DFT results

Calculations on lanthanum stannate (La<sub>2</sub>Sn<sub>2</sub>O<sub>7</sub>) [Fd-3m, No. 227] (-3% strain applied along the [110] axis) with HSE06 yield a density of 6.886 g/cm³, a mean distance to the nearest neighbour of 2.125 Å, a shortest distance from Sn to its first shell of neighbours of 2.035 Å, a longest distance from Sn to its first shell of neighbours of 2.088 Å and a mean transverse strain of 0.857 %.